Computed values

formula & space group & method & incompressibility [GPa] \\
\hline
C4H4I2HgN2 & C2/c & HSE06+D3(BJ) & 9 \\